With PBEsol on r2SCAN+rVV10 geometries, we obtain for a shorted capacitor of polar (Pca21) ZrO2 (001) between W(110) electrodes (8 cation planes thick, bcc W strained to fit the film, abrupt single-domain model, polarization counted from cubic fluorite, with 1/2 H added for each outermost cation at its top interface, polarized away from the top interface) (remark: not checked against measurements; includes any change in the interface's reconstruction) an energy of hydrogenating the interface from its stoichiometric state, referenced to H2 at 0 K, uncorrected of -0.55 eV per H added.